Calculated properties

Compound, Space group, System, Theory, Remark, Result
beta-Ga2O3, C2/m, "Ir on Ga's site, octahedral Ga site, neutral", DFT-PBEsol, -, on-site force constant of Ir (softest direction) 34.2 eV/Å²; on-site force constant of Ir (intermediate direction) 42.7 eV/Å²; on-site force constant of Ir (stiffest direction) 45.3 eV/Å²
N on O's site near the interface of amorphous SiO2 on amorphous InGaZnO4, -, 1.3 Å into the amorphous InGaZnO4 from interface 1, DFT-HSE06, one site in one model; shallow levels aren't counted; includes a wider rearrangement of the stack; a lower state of another sort isn't counted; its depth differs with its charge, stable charge with the Fermi level at the VBM of amorphous InGaZnO4 7 e; stable charge with the Fermi level at the CBM of amorphous InGaZnO4 -1 e
gas-phase protolysis WH2Cp2 + CH3SH → WH2(CH3S)Cp + CpH, -, -, ωB97X-D3(BJ), -, "activation entropy at 298 K and 1 bar (from separated reactants, singlet path) -174.2 J/(mol K); zero-point contribution to the activation enthalpy (from separated reactants, singlet path) -3.3 kJ/mol"
CH2CC on Al-terminated Ni2Al3(10-11), -, -, r2SCAN+rVV10//rev-vdW-DF2, the same calculation in rev-vdW-DF2 missed its lab check, formation energy (against CH4(g) and H2(g)) 3.78 eV
β-Si3N4(10-10) with 4.5 NH2/nm² and 4.5 NH/nm², -, "band of the N-H stretch of hydrogen-bonded NH2 bonded to Hf and Si (one mode per cell) at the reacting site after the step N-H* + HfCl4 → N-HfCl3* + HCl, A_cell = 1.3 nm²", r2SCAN+rVV10, such values missed their lab check in r2SCAN+rVV10; the product may have lower forms; rough for a hydrogen-bonded group, anharmonic wavenumber (Morse estimate) 2781 cm-1
"antipolar o-Hf0.5Zr0.5O2 (001) film (Pbca, freestanding, 6 cation layers thick)", -, "hkl w.r.t. the 10.0 × 5.2 × 5.1 Å cell, planes alternately Hf and Zr, clean surfaces, 2 La_Hf and 1 V_O in a 53 Å² lateral cell, dopants at the film centre", LDA on r2SCAN+rVV10 geometries, not checked against measurements; the doped film is only metastable, solution energy (taking up hexagonal La2O3 and giving off monoclinic HfO2) 0.266 eV per La; magnitude of the change on doping in the vacuum-level step 0.50 eV
amorphous indium aluminum zinc oxide (In:Al:Zn = 3:1:2 in atomic ratio) with interstitial hydrogen, -, mean over samples, DFT-r2SCAN, a learned potential made the glass; not checked against measurements; the RPA puts such levels lower in energy, "transition level below conduction band (+1/-1, between each charge's most stable site, counting only the hydride at -1) -1.06 eV"
gaseous SnCl4(OH2), -, name: aquatetrachlorotin, CCSD(T)//ωB97X-D3(BJ), not checked against measurements, vertical ionization energy 11.43 eV; adiabatic ionization energy 10.37 eV; vertical electron affinity 1.08 eV; adiabatic electron affinity (the anion is in loosely held pieces) 2.44 eV; anion vertical detachment energy (the anion is in loosely held pieces) 3.99 eV
reaction [Ta(C2O4)(OH)4]⁻ + C2H2O4 ⇌ [Ta(C2O4)2(OH)2(H2O)]⁻ + H2O in aqueous solution, -, "ligand, in any protonation state: oxalate", r2SCAN-D4/SMD//B3LYP-D4 with 12 explicit outer waters, "not checked against measurements, and ωB97M-V/SMD's mean absolute error on binding constants is 2.5 log units", log10 of the equilibrium constant at 25 °C 3.7
InGaZnO4, "P2/m, monoclinic", "W dopant on an In site (WIn), Ga and Zn ordered in rows, charge +1, spin 1, on the In site with 6 O at a mean 2.19 Å, about C2h symmetry", DD-PBE0 on HSE06 geometries, sensitive to the k-mesh, net spin on all the Ga atoms 0.01 electrons; net spin on all the In atoms 0.07 electrons; net spin on all the O atoms 0.38 electrons; net spin on all the W atoms 1.53 electrons; net spin on all the Zn atoms 0.01 electrons
hydroxylated anatase TiO2(001) surface (4.7 terminal OH/nm²), -, "C atom (in C6H16N, which has no bond to the surface; bonded to 2 H, N and C; one of 3 alike) of reacted NEt3 (turned into C6H16N (with H from the slab, with no bond to the surface)), adsorption density 0.78 nm⁻²", PBEsol ΔSCF on r2SCAN+rVV10 geometries, the real surface's full reconstruction is left out; other products may be lower, "core-level C 1s binding energy (from the vacuum level of the adsorbate-free surface, calibrated to one measured line) 292.24 eV"
bilayer of H-MoSTe (S-Mo-Te from the bottom) on H-MoSTe (Te-Mo-S from the bottom) in AbA CbC stacking, -, "registry given bottom first, anions in caps", optB86b-vdW, not checked against measurements; sensitive to the choice of valence shells, energy relative to AbA BaB stacking -8.93 meV per unit cell; interlayer spacing between the facing atomic planes 2.889 Å